{"formula": "isolated neutral Li–Sr atom pair", "case": "lowest-energy spin-unrestricted solution found", "xc": "scalar-relativistic CCSD(T)", "remark": "unlike r2SCAN's", "net number of unpaired spins (0.7 Å apart)": 1, "net number of unpaired spins (0.8 Å apart)": 1, "net number of unpaired spins (0.9 Å apart)": 1, "net number of unpaired spins (1 Å apart)": 1, "net number of unpaired spins (1.1 Å apart)": 1, "net number of unpaired spins (1.2 Å apart)": 1}
{"formula": "hydroxylated (0001) face of hexagonal wurtzite ZnO with OH in bridging positions at 5.6 groups per nm²", "case": "RuO4 adsorbed, slab cell with a surface area of 1.08 nm²", "xc": "transition-state theory on r2SCAN+rVV10", "remark": "not checked against measurements; includes a rearrangement of the surface; the polar slab has an unscreened field", "Arrhenius activation energy of molecular desorption (250 °C) [eV]": 1.07, "log10 of the prefactor of molecular desorption in s⁻¹ (250 °C)": 17.3, "log10 of the rate constant of molecular desorption in s⁻¹ (150 °C)": 4.5, "log10 of the rate constant of molecular desorption in s⁻¹ (250 °C)": 6.9, "log10 of the rate constant of molecular desorption in s⁻¹ (350 °C)": 8.6, "log10 of the rate constant of molecular desorption in s⁻¹ (450 °C)": 9.8}
{"formula": "F/Si(100)-(2×1) (1 ML, one F per dimer atom)", "case": "Cl atom (bonded to Si of the surface; one of 2 alike) of reacted Cl2 (split into 2 × Cl (on Si)), surface coverage 0.85 nm⁻²", "xc": "HSE06 ΔSCF on r2SCAN+rVV10 geometries", "remark": "other products may be lower", "core-level Cl 2p3/2 binding energy (from the vacuum level of the adsorbate-free surface, calibrated to one measured line) [eV]": 205.45}
{"formula": "isolated neutral Cu–Sr atom pair", "case": "best candidate found for the electronic ground state", "xc": "scalar-relativistic r2SCAN", "highest occupied orbital energy (0.6 Å apart) [eV]": -3.44, "highest occupied orbital energy (0.7 Å apart) [eV]": -2.73, "highest occupied orbital energy (0.8 Å apart) [eV]": -2.59, "highest occupied orbital energy (0.9 Å apart) [eV]": -2.59, "highest occupied orbital energy (1 Å apart) [eV]": -2.63, "highest occupied orbital energy (1.1 Å apart) [eV]": -2.66}
{"formula": "gaseous SnH3(OH)", "case": "name: trihydrido(hydroxo)tin", "xc": "ωB97X-D3(BJ)", "Hirshfeld charge on the Sn atom [e]": 0.49, "least positive Hirshfeld charge on one lone H on the central Sn [e]": -0.09, "most positive Hirshfeld charge on one lone H on the central Sn [e]": -0.07, "Hirshfeld charge on the hydroxo ligand [e]": -0.25}
{"formula": "aqueous half-reaction [FeCl4]⁻ + e⁻ ⇌ [FeCl4]²⁻", "xc": "ωB97M-V/SMD//B3LYP-D4 with no outer waters and a literature proton hydration energy", "remark": "this method missed its lab check; the method's mean absolute error on like measurements is 0.49 V", "standard reduction potential vs SHE [V]": 0.70}
{"formula": "AlSb (aluminum antimonide)", "sg": "F-43m, no. 216", "case": "perfect 0° (screw) dislocation, Burgers vector 1/2⟨110⟩, line along ⟨110⟩, core structure: shuffle set, in the middle of a six-membered ring, dipole array with cores 21 Å apart", "xc": "HSE06 on r2SCAN geometries", "remark": "not checked against measurements", "line energy (core and elastic parts) [eV/Å]": 0.690}
{"formula": "In-Ga-Zn oxide (amorphous, 2:1:1 metal atomic ratio)", "case": "In atom (bonded to 5 O at 2.05 to 2.20 Å), sample 7, generated by quenching, no defect introduced", "xc": "LAK on r2SCAN geometries", "remark": "such values missed their lab check, which had only other elements; a learned potential made the glass; the sign means little, as η is near 1", "quadrupole coupling C_Q of ¹¹⁵In [MHz]": 135}
{"formula": "one H2O molecule on a defect-free, unsupported hexagonal SiO2 bilayer membrane", "xc": "r2SCAN+rVV10", "zero-point correction to the energy relative to the free gas (at the transition state for passing through) [eV]": 0.108}
{"formula": "elementary step CH3C(CH2)CH3* + O* → CH3C(CH2)CH2* + OH* on Mo(110)", "xc": "optB88-vdW//rev-vdW-DF2", "remark": "the same calculation in rev-vdW-DF2 missed its lab check", "activation barrier from the separately adsorbed reactants [eV]": 1.32}
{"formula": "interstitial H near the interface of nitrided SiO2 on 4H-SiC(11-20)", "case": "6.8 Å into the 4H-SiC from interface 2, bonded to 1 C at charge +1, bonded to 4 Si at charge -1", "xc": "HISS", "remark": "one site in one model; the same calculation in HSE06 missed its lab check", "effective correlation energy U (charge 0) [eV]": -1.26}
{"formula": "4H-silicon carbide", "sg": "P63mc, no. 186", "case": "Fe(i) center, 4H host, defect charge -2", "xc": "HSE", "remark": "from a small supercell, whose images affect the defect strongly", "distance from Fe to C (the 4 nearest C) [Å]": 2.01, "stretching force constant between Fe and C (the 4 nearest C) [eV/Å²]": 11.8, "distance from Fe to Si (the 6 nearest Si) [Å]": 2.19, "stretching force constant between Fe and Si (the 6 nearest Si) [eV/Å²]": 5.6}
{"formula": "CH3NH_ads → CH2NH_ads + H_ads on aluminum-terminated theta-phase CuAl2(001)", "xc": "rev-vdW-DF2", "remark": "this method missed its lab check; the barrier may be too low, as DFT didn't follow the whole path", "activation barrier from the adsorbed reactant [eV]": 1.41}
{"formula": "acid-hydrolytic rupture of the Si–N linkage of Si(NH2)(OH)2-NHSiH3 (a molecular model of silicon nitride) by H3O⁺ in aqueous media", "case": "3 additional explicit H₂O, etchant at 1 mol L⁻¹, associative reaction path", "xc": "ωB97M-V/SMD//B3LYP-D4", "remark": "this method missed its lab check; ωB97M-V's Si-N barriers are far below those from measured etch rates", "gas-phase electronic part of the Gibbs energy barrier at 25 °C [kJ/mol]": 28.7, "continuum solvation part of the Gibbs energy barrier at 25 °C [kJ/mol]": -18.1, "zero-point part of the Gibbs energy barrier at 25 °C [kJ/mol]": 0.1, "thermal enthalpy part of the Gibbs energy barrier at 25 °C [kJ/mol]": -6.2, "entropic (-TΔS) part of the Gibbs energy barrier at 25 °C [kJ/mol]": 14.6}
{"formula": "gas-phase abstraction NbH3Cp2 + OH → NbH2Cp2 + H2O", "xc": "PW6B95-D3(BJ)//ωB97X-D3(BJ)", "remark": "the same calculation in ωB97M-V missed its lab check on transition metals' reaction enthalpies", "reaction enthalpy at 298 K [kJ/mol]": -233.0}
{"formula": "alpha-gallium(III) nitride", "case": "(V(Ga) + B(Ga)) complex, spin state with total moment 1 μB for defect charge +2 and 0 μB for defect charge +1, metastable form of the defect at charge +1", "xc": "HISS", "remark": "the same atoms are lower as another defect; the spin is unsure; may be a broken-symmetry spin state; this method missed its lab check", "transition level above valence band (+2/+1) [eV]": 1.05, "transition level below conduction band (+2/+1) [eV]": 3.01}
{"formula": "gas-phase dissociation GaCp → Ga + Cp", "xc": "ωB97M-V//ωB97X-D3(BJ)", "remark": "not checked against measurements", "bond dissociation energy at 0 K [eV]": 3.60}
{"formula": "wurtzite GaN alloyed with Sc at 8.33% of the cation sites", "case": "(0001) growth plane, -2% biaxial strain, one quasi-random Ga44Sc4N48 simulation cell, free of domain walls", "xc": "GGA-PBEsol", "remark": "not checked against measurements", "elastic constant C11 [GPa]": 347, "elastic constant C12 [GPa]": 156, "elastic constant C13 [GPa]": 113, "elastic constant C33 [GPa]": 378, "elastic constant C44 [GPa]": 79}
{"formula": "(0001) surface of GaN with hydrogen coverage outside the reaction site and a single indium atom in the nearest like top-layer position not bonded to that site", "case": "reaction NH3(g) + CH3* → NH2* + CH4(g) (exchange with a surface group; the molecule's H atom bonds to the surface group's C atom, and the rest of the molecule stays on the surface) at a surface Ga atom, 0.75 ML H coverage, H on an adjacent Ga, 1.05 nm² surface cell", "xc": "transition-state theory on HSE06-D3(BJ)//r2SCAN+rVV10", "remark": "not checked against measurements", "log10 of the rate of crossing the barrier in s⁻¹ (from the gas at 1 Torr, per free site, 700 °C)": 3.6, "log10 of the rate of crossing the barrier in s⁻¹ (from the gas at 1 Torr, per free site, 900 °C)": 3.3, "log10 of the rate of crossing the barrier in s⁻¹ (from the gas at 1 Torr, per free site, 1100 °C)": 3.1, "log10 of the rate constant of crossing the barrier in s⁻¹ (from the adsorbed state, 700 °C)": 5.3, "log10 of the rate constant of crossing the barrier in s⁻¹ (from the adsorbed state, 900 °C)": 6.6, "log10 of the rate constant of crossing the barrier in s⁻¹ (from the adsorbed state, 1100 °C)": 7.5}
{"formula": "clean Si0.5Ge0.5(100)-p(2×2) surface with buckled dimers", "case": "recoil ejection of Ge from the surface, kick along the outward normal to the Ge atom, which has 2 Ge-Ge and 1 Ge-Si bonds to the surface and is outermost, 1.22 nm² cell at 0 K, one trajectory after a recoil of 7.518 eV", "xc": "r2SCAN molecular dynamics", "kinetic energy of the Ge along the normal (at 131.34 fs) [eV]": 0.81, "kinetic energy of the Ge along the normal (at 171.09 fs) [eV]": 0.47}
{"formula": "gas-phase dissociation SbH2(vinyl) → SbH(vinyl) + H", "xc": "B2GP-PLYP-D3(BJ)//ωB97X-D3(BJ)", "remark": "not checked against measurements", "bond dissociation energy at 0 K [eV]": 2.65}
{"formula": "low-density amorphous InGaZnO4 (5.53 g/cm³)", "case": "O atom (bonded to 2 Ga and 1 Zn; 2.91 Å from the defect) at an O vacancy (charge 0; the missing O was bonded to 1 In, 1 Ga and 1 Zn; nearest metals Zn at 1.4 Å, Ga at 1.7 Å, In at 1.9 Å, Zn at 2.8 Å and Zn at 3.4 Å)", "xc": "r²SCAN", "remark": "not checked against measurements; a learned potential made the glass; with the core hole its sign may differ", "initial-state O 1s binding-energy shift (relative to its element's mean in the defect-free film) [eV]": 0.17, "initial-state O 1s binding-energy shift (relative to the same atom without the defect) [eV]": 0.03}
{"formula": "reaction 3 RhCp(CO)2(g) + 8 SiH2I2(g) → Rh3Si4(s) + 3 CpH(g) + 4 SiI4(g) + 6 CO(g) + 13/2 H2(g)", "xc": "optB88-vdW//rev-vdW-DF2", "remark": "this method missed its lab check, putting depositions too far uphill", "electronic reaction energy [eV]": -1.25, "reaction free energy with each gas at 1 bar (200 °C) [eV]": -5.93, "reaction free energy with each gas at 1 bar (300 °C) [eV]": -6.82, "reaction free energy with each gas at 1 bar (400 °C) [eV]": -7.72}
{"formula": "gas-phase dissociative ionization e⁻ + SnMe(OH)3 → Sn(OH)3⁺ + CH3 + 2 e⁻", "xc": "B2GP-PLYP-D3(BJ)//ωB97X-D3(BJ)", "remark": "not checked against measurements", "thermochemical threshold energy at 0 K [eV]": 10.93}